Simulation summary

Compound & Symmetry & Case & Method & Remark & Result \\
\hline
Mg2CrCo3S8 & R-3m, #166 & neutral S on the Mg site, 28-atom simulation cell & PBEsol+SOC & not the ground state; doubtful: the moment doesn't fit the electron count, so bands are partly filled on this k-mesh & net spin magnetisation per cell 6.13 μB; maximum local spin moment 2.759 μB; largest magnitude of the atomic orbital moment μL 0.022 μB \\
Ru2Co2NiAl5 & R-3m, #166 & (11-20) slab, film thickness 4.1 Å & DFT-r2SCAN & doubtful & workfunction 4.69 eV \\
HfSnS2 & R-3m, #166 & neutral vacancy on the Hf sublattice, 36-atom supercell, elemental reference states & DFT-PBEsol & - & defect formation energy 3.81 eV \\
SrAuSi & P3m1 & neutral Si vacancy, 54-atom cell & WC & - & N(E) within ~0.4 eV of EF 0.525 states/eV per atom \\
YLuO3 & Pnma, #62 & - & OFR2 & - & median optical transition energy 8.477 eV \\
Al3GaGe4Se4 & Pm, #6 & - & PBEsol+D3(BJ) & - & electron band mass 0.12 m0 \\
Ti2Pt3Cu3 & R32, #155 & - & DFT-r2SCAN & - & ΔHf -0.60 eV/atom \\
Ag4Au4Sn & Imm2 & - & DFT-PBEsol & - & calculated band gap Eg 0.00 eV \\